Calculated properties

formula & space group & system & theory & direction-averaged lattice thermal conductivity at 600 K from the phonon BTE with a machine-learning interatomic potential [W/(m·K)] & maximum directional lattice thermal conductivity κ_lat at T = 600 K (BTE with MLIP force constants) [W/(m·K)] & smallest principal value of the MLIP-based BTE lattice thermal conductivity tensor at 600 K [W/(m·K)] & lattice thermal conductivity anisotropy ratio κ_max/κ_min at 600 K (BTE, machine-learned potential) & isotropic average of κ_l at 600 K in the absence of isotopic disorder (MLFF-based Boltzmann transport calculation) [W/(m·K)] & mode-averaged relative phonon linewidth ⟨Γ/ω⟩ (MLFF + BTE, 600 K) [%] \\
\hline
LiNbO3-type MgTiO3 & R3c, No. 161 & temperature: 600 & Boltzmann equation in PET-MAD, on a structure that the potential relaxed and DFT didn't & 6.44 & 6.71 & 5.91 & 1.14 & 6.47 & 3.2 \\
scheelite-type ThGeO4 & - & temperature: 600 & Boltzmann equation in PET-MAD (on a structure that the potential relaxed and DFT didn't) & 4.70 & 5.10 & 4.00 & 1.27 & 4.80 & 2.8 \\